Simulation summary

ωB97X-D3(BJ) predicts that the gas-phase ligand exchange MoO2Br2 + BCl3 → MoO2BrCl + BBrCl2 has a molar entropy of the transition structure for elementary step 2 of 2 on the singlet PES relative to the separated reactants (298 K, 1 bar) of -169.7 J/(mol K) and a zero-point correction to the barrier measured from the separated reactants for step 2 of 2 on the singlet pathway of 0.5 kJ/mol.